Calculated properties

Compound & Space group & Case & Theory & Result \\
\hline
VMo$_{2}$O$_{6}$ & P4$_{2}$/mnm & - & a learned potential, on slabs that it relaxed and DFT didn't & ⟨γ⟩_Wulff (MLIP-relaxed slabs, not DFT-relaxed) 1.33 J/m2; percentage area of the dominant form in the equilibrium habit, from slabs optimised with a machine-learned interatomic potential and not DFT 42 %; Wulff shape flatness (MLIP-relaxed slabs, no DFT relaxation) 1; elongation of the Wulff polyhedron based on surface slabs relaxed by a machine-learned force field instead of DFT 1.29; Wulff shape sphericity (MLIP-relaxed slabs, no DFT relaxation) 0.92 \\
V$_{2}$AlB$_{6}$ & P6/mmm & - & a learned potential, on slabs that it relaxed and DFT didn't & ⟨γ⟩_Wulff (MLIP-relaxed slabs, not DFT-relaxed) 2.63 J/m2; percentage area of the dominant form in the equilibrium habit, from slabs optimised with a machine-learned interatomic potential and not DFT 60 %; Wulff shape flatness (MLIP-relaxed slabs, no DFT relaxation) 1.095; Wulff shape sphericity (MLIP-relaxed slabs, no DFT relaxation) 0.94 \\
Y5Al2Te2 & Cmce & - & a learned potential, on slabs that it relaxed and DFT didn't & ⟨γ⟩_Wulff (MLIP-relaxed slabs, not DFT-relaxed) 0.97 J/m2; percentage area of the dominant form in the equilibrium habit, from slabs optimised with a machine-learned interatomic potential and not DFT 40 %; Wulff shape flatness (MLIP-relaxed slabs, no DFT relaxation) 1.7; elongation of the Wulff polyhedron based on surface slabs relaxed by a machine-learned force field instead of DFT 1; Wulff shape sphericity (MLIP-relaxed slabs, no DFT relaxation) 0.89 \\
Nb5Ni4P4 & I4/m & face: (0 0 1) & a learned potential, on slabs that it relaxed and DFT didn't & ⟨γ⟩_Wulff (MLIP-relaxed slabs, not DFT-relaxed) 2.53 J/m2; percentage area of the dominant form in the equilibrium habit, from slabs optimised with a machine-learned interatomic potential and not DFT 24 %; Wulff shape flatness (MLIP-relaxed slabs, no DFT relaxation) 1; elongation of the Wulff polyhedron based on surface slabs relaxed by a machine-learned force field instead of DFT 1.03; Wulff shape sphericity (MLIP-relaxed slabs, no DFT relaxation) 0.96; proportion of the equilibrium habit covered by {001} faces, based on MLP-relaxed slabs without DFT re-relaxation 3.1 % \\
GdCuO$_{2}$ & R-3m & - & a learned potential, on slabs that it relaxed and DFT didn't & ⟨γ⟩_Wulff (MLIP-relaxed slabs, not DFT-relaxed) 0.91 J/m2; percentage area of the dominant form in the equilibrium habit, from slabs optimised with a machine-learned interatomic potential and not DFT 83 %; Wulff shape flatness (MLIP-relaxed slabs, no DFT relaxation) 1; elongation of the Wulff polyhedron based on surface slabs relaxed by a machine-learned force field instead of DFT 1.489; Wulff shape sphericity (MLIP-relaxed slabs, no DFT relaxation) 0.84 \\
Co$_{2}$O(PO$_{4}$) & I4$_{1}$/amd & face: (0 0 1) & a learned potential, on slabs that it relaxed and DFT didn't & ⟨γ⟩_Wulff (MLIP-relaxed slabs, not DFT-relaxed) 1.13 J/m2; percentage area of the dominant form in the equilibrium habit, from slabs optimised with a machine-learned interatomic potential and not DFT 50 %; Wulff shape flatness (MLIP-relaxed slabs, no DFT relaxation) 1.37; elongation of the Wulff polyhedron based on surface slabs relaxed by a machine-learned force field instead of DFT 1; Wulff shape sphericity (MLIP-relaxed slabs, no DFT relaxation) 0.93; proportion of the equilibrium habit covered by {001} faces, based on MLP-relaxed slabs without DFT re-relaxation 22.7 % \\
Cu2 Mg1 Si1 Te4 & No. 121 & face: (1 0 1) & a learned potential, on slabs that it relaxed and DFT didn't & ⟨γ⟩_Wulff (MLIP-relaxed slabs, not DFT-relaxed) 0.51 J/m2; percentage area of the dominant form in the equilibrium habit, from slabs optimised with a machine-learned interatomic potential and not DFT 29 %; Wulff shape flatness (MLIP-relaxed slabs, no DFT relaxation) 1.355; elongation of the Wulff polyhedron based on surface slabs relaxed by a machine-learned force field instead of DFT 1; Wulff shape sphericity (MLIP-relaxed slabs, no DFT relaxation) 0.94; proportion of the equilibrium habit covered by {101} faces, based on MLP-relaxed slabs without DFT re-relaxation 29 % \\
Na$_{4}$SeO$_{5}$ & P-1 & - & a learned potential, on slabs that it relaxed and DFT didn't & ⟨γ⟩_Wulff (MLIP-relaxed slabs, not DFT-relaxed) 0.68 J/m2; percentage area of the dominant form in the equilibrium habit, from slabs optimised with a machine-learned interatomic potential and not DFT 20 %; Wulff shape flatness (MLIP-relaxed slabs, no DFT relaxation) 1.1; elongation of the Wulff polyhedron based on surface slabs relaxed by a machine-learned force field instead of DFT 1.08; Wulff shape sphericity (MLIP-relaxed slabs, no DFT relaxation) 0.93 \\
ilmenite-type CuVO$_{3}$ & R-3 & - & a learned potential, on slabs that it relaxed and DFT didn't & ⟨γ⟩_Wulff (MLIP-relaxed slabs, not DFT-relaxed) 0.72 J/m2; percentage area of the dominant form in the equilibrium habit, from slabs optimised with a machine-learned interatomic potential and not DFT 58 %; Wulff shape flatness (MLIP-relaxed slabs, no DFT relaxation) 1.447; elongation of the Wulff polyhedron based on surface slabs relaxed by a machine-learned force field instead of DFT 1; Wulff shape sphericity (MLIP-relaxed slabs, no DFT relaxation) 0.91 \\
Rb$_{2}$Mn$_{2}$C$_{12}$O$_{12}$·2H$_{2}$O & P2$_{1}$/c & - & a learned potential, on slabs that it relaxed and DFT didn't & ⟨γ⟩_Wulff (MLIP-relaxed slabs, not DFT-relaxed) 0.48 J/m2; percentage area of the dominant form in the equilibrium habit, from slabs optimised with a machine-learned interatomic potential and not DFT 33 %; Wulff shape flatness (MLIP-relaxed slabs, no DFT relaxation) 1.35; elongation of the Wulff polyhedron based on surface slabs relaxed by a machine-learned force field instead of DFT 1.34; Wulff shape sphericity (MLIP-relaxed slabs, no DFT relaxation) 0.86 \\
Cd2Sn2As3N & C2 & face: (1 1 0) & a learned potential, on slabs that it relaxed and DFT didn't & ⟨γ⟩_Wulff (MLIP-relaxed slabs, not DFT-relaxed) 0.80 J/m2; percentage area of the dominant form in the equilibrium habit, from slabs optimised with a machine-learned interatomic potential and not DFT 17 %; Wulff shape flatness (MLIP-relaxed slabs, no DFT relaxation) 1.072; elongation of the Wulff polyhedron based on surface slabs relaxed by a machine-learned force field instead of DFT 1; Wulff shape sphericity (MLIP-relaxed slabs, no DFT relaxation) 0.96; proportion of the equilibrium habit covered by {110} faces, based on MLP-relaxed slabs without DFT re-relaxation 16 % \\
beta′-NbRu & - & - & a learned potential, on slabs that it relaxed and DFT didn't & ⟨γ⟩_Wulff (MLIP-relaxed slabs, not DFT-relaxed) 2.63 J/m2; percentage area of the dominant form in the equilibrium habit, from slabs optimised with a machine-learned interatomic potential and not DFT 52.2 %; Wulff shape flatness (MLIP-relaxed slabs, no DFT relaxation) 1.04; elongation of the Wulff polyhedron based on surface slabs relaxed by a machine-learned force field instead of DFT 1; Wulff shape sphericity (MLIP-relaxed slabs, no DFT relaxation) 0.95 \\